First-principles data

| formula | symmetry | theory | alloy formation enthalpy from the F-43m parent compounds AlP and AlAs [meV per atom] |
|---|---|---|---|
| ordered AlAs0.5P0.5 | P-4m2, no. 115 | DFT (PBEsol) | 6.752 |